| crystal | symmetry | system | functional | remark | result |
|---|---|---|---|---|---|
| intermetallic Nb10MoW | C2/m, #12 | - | GGA-PBEsol | - | longitudinal acoustic velocity (polycrystalline average) 5.025 km/s; transverse wave speed c_T in a polycrystalline solid 1.915 km/s; Θ_D (elastic) 251.1 K |
| AgNi5Te8 | I-4m2 | neutral Ni vacancy (6-fold site), 28-atom cell, from the pure elements | r²SCAN | - | E_form 1.38 eV |
| LiCu2AgZrSe4 | P-42m, #111 | - | TM | - | E_form -0.66 eV atom⁻¹ |
| Fr2LiYAt6 | I4/mmm | Br substituting for At, 1 in 18 | r²SCAN | - | energy of substitution -0.77 eV |
| Mg3Se2Te | Cc | (010) surface, 6.5 Å film | r²SCAN+rVV10 | - | electron affinity 3.08 eV |
| Ti4Pt4GeSi3 | I-42m | As substituting for Si (site 2 of 2), 1 in 6 | LDA+SOC | - | energy of substitution 1.05 eV |
| rocksalt AmP | - | (110) surface, 11.9 Å thick film | HISS | - | electronic density of states near the Fermi level (within about 0.2 eV) 0.117 states/eV per atom; spin polarization near the Fermi level 99.46 %; largest local magnetic moment (spin contribution) 5.857 μ_B |
| intermetallic Ru4Ir5 | I4/mmm, #139 | (100) surface, 8.1 Å thick film | r²SCAN | - | ⟨d_NN⟩ 2.574 Å; z_max − z_min of the slab's atomic positions 6.516 Å; minimum atomic pair distance r_min 2.495 Å |
| Fe4Co2SiGe | P-4m2, #115 | - | HSE | - | theoretical electronic band gap 0.00 eV |
| Bi3AsS3 | P21/m, #11 | (010) surface, 6.2 Å thick film | HISS | - | electron affinity 4.62 eV |
| Zr2BTe | P63/mmc, #194 | - | mBEEF | - | electronic density of states near the Fermi level (within about 0.4 eV) 0.421 states/eV per atom |
| intermetallic ZrRuAl | P-62m, #189 | - | r²SCAN | - | electronic density of states near the Fermi level (within about 0.2 eV) 0.715 states/eV per atom |
| lanthanum antimonide (La3Sb) | Pm-3m, #221 | (111) surface, 8.5 Å thick film | r²SCAN+SOC | doubtful: it includes the strain energy of another functional's geometry | surface formation energy 0.77 J m-2 |
| HgZn5S4Te2 | R3 | Sb substituting for S (site 1 of 2), 1 in 8 | SG4 | - | theoretical maximum bandgap in the neighbourhood of the Fermi energy 0.292 eV; theoretical gap between the highest occupied and lowest unoccupied levels 0.000 eV |
| intermetallic Au6Zn8Sn | R-3, #148 | point defect Co_Zn (6-fold site), 1 out of 16 | vdW-DF | - | electronic density of states near the Fermi level (within about 0.4 eV) 0.376 states/eV per atom; spin polarization near the Fermi level -26.92 %; net μ_spin per cell 1.653 μ_B; largest local magnetic moment (spin contribution) 1.669 μ_B |
| CaTi2Ir2 | I4/mmm | (100) surface, 8.4 Å film | r²SCAN+SOC | doubtful: it includes the strain energy of another functional's geometry | surface formation energy 1.74 J m-2 |
| AgCuAsO4 | I-4, #82 | point defect Pt_Ag, 1 out of 4 | r²SCAN | - | energy of substitution 1.47 eV |
| intermetallic CdIrAlSn | Cmc21, #36 | - | vdW-DF-C09 | - | electronic density of states near the Fermi level (within about 0.4 eV) 0.332 states/eV per atom |
| Hg2CuTi-type Mn2CoGe | - | - | PBEsol+DMFT | - | largest paramagnetic-state d-shell local moment at long times 2.792 μ_B; maximum instantaneous local moment of a d shell 3.112 μ_B |
| platinum nickel sulfide (PtNiS4) | P-1, #2 | - | DFT-LDA | - | atomic volume 15.3 Å³ per atom |
| tantalum cobalt phosphide (Ta4CoP) | P4/mcc, #124 | (101) surface, 3.8 Å thick film | HSEsol | doubtful: it includes the strain energy of another functional's geometry | surface formation energy 2.84 J m-2 |
| thallium cadmium antimonide (TlCdSb) | - | (010)-oriented film, thickness of about 10 Å, with substitution of the outermost Tl by Na | HISS+SOC | - | theoretical E_g (direct) 1.175 eV |
| hafnium tantalum molybdenum germanide (Hf2TaMoGe2) | Pmc21, #26 | - | WC | - | electronic density of states near the Fermi level (within about 0.4 eV) 0.295 states/eV per atom |
| TiAgCuAl9 | P4mm | Cd substituting for Al (next to 8 Al, 2 Cu and 2 Ti), 1 in 36 | AM05 | doubtful: it includes the strain energy of another functional's geometry | energy of substitution 0.44 eV |